## the gas-phase abstraction IrH(PF3)4 + CH3 → Ir(PF3)4 + CH4
ωB97X-D3(BJ) results
ΔSr(T = 298 K, P = 1 bar): -3.1 J/(mol K)
zero-point energy difference (products minus reactants): 17.4 kJ mol⁻¹